We ran LAK on r2SCAN geometries on an In atom (bonded to 6 O; 3.24 Å from the defect) at interstitial H (charge -1; as a hydroxyl; nearest metals In at 2.4 Å, Zn at 2.5 Å, Ga at 2.6 Å, Zn at 2.9 Å and In at 3.0 Å) in glassy InGaZnO4 (remark: such values missed their lab check, which had only other elements; a learned potential made the glass; the structure isn't a minimum in HSE06; it may ionize in a larger cell; metals trap two of the electrons, and in HSE06 such forms are almost never as stable as charge +1; the sign means little, as η is near 1) and found that its quadrupole coupling C_Q of ¹¹⁵In is -192 MHz.